* HfNb4N5 (Immm), at a pressure of 4 GPa: DFT-PBE unit-cell parameter a 3.113 Å, b-axis length 4.383 Å, lattice parameter c 15.98 Å, theoretical density 9.450 g cm⁻³, average nearest-neighbor distance 2.193 Å, mean distance d_avg of the 6 nearest atoms from the Nb site 2.229 Å